First-principles data

We ran r2SCAN meta-GGA on BaRu2SiP [No. 107] and found that its out-of-plane (c-axis) ρλ product is 15.30 10⁻¹⁶ Ω m².
We ran r2SCAN meta-GGA on BaZnGa2Mg [No. 119] and found that its out-of-plane (c-axis) ρλ product is 13.93 10⁻¹⁶ Ω m².
When SrMgZn [No. 129] is calculated with r2SCAN meta-GGA, the out-of-plane (c-axis) ρλ product is 52.34 10⁻¹⁶ Ω m².
When MoRu3Cu2 [No. 123] (on the lattice of MoPt3Cu2) is calculated with r2SCAN meta-GGA, the out-of-plane (c-axis) ρλ product is 10.60 10⁻¹⁶ Ω m².